compound, symmetry, functional, remark, mixing enthalpy with respect to Fm-3m InAs and Fm-3m InSb [meV per atom]
In4Sb3As, Pm-3m, DFT-HSE06, doubtful: the cell and its end members may not have kept one structure, 30.41